Calculated properties

r2SCAN+rVV10 gives AlMe2Cl adsorbed on Ge(100)-(2×1), with one Cl on each dimer atom (coverage 0.78 per nm², intact) (remark: at best metastable, as a reacted form is lower in r2SCAN+rVV10) a length of the shortest adsorbate-to-surface Al-Cl bond of 2.50 Å and a largest change in aluminum-chlorine bond length on adsorption of 0.135 Å.
r2SCAN+rVV10 gives AlMe2(OiPr) adsorbed on Si0.5Ge0.5(100)-(2×1), with one Cl on each dimer atom (coverage 0.82 per nm², intact) (remark: one random arrangement of the alloy; at best metastable, as a reacted form is lower in r2SCAN+rVV10) a length of the shortest adsorbate-to-surface Al-Cl bond of 2.89 Å.
r2SCAN+rVV10 gives AlMe3 adsorbed on α-cristobalite SiO2(101) with 4.9 Cl per nm² (coverage 0.61 × 10¹⁴ cm⁻², molecular state) (remark: at best metastable, as a reacted form is lower in r2SCAN+rVV10) a length of the shortest adsorbate-to-surface Al-Cl bond of 2.81 Å.